According to r²SCAN+rVV10, the reaction Ru(C6H6)(chd) → C12H13Ru* + H* (by C-H scission; Ru(C6H6)(chd) = (benzene)(1,3-cyclohexadiene)ruthenium) on clean Ru(0001) (1.01 nm² supercell) (remark: this method missed its lab check on barriers; crowded by its periodic images) has an E$_{TS}$ − E(separated reactants) of -3.12 eV.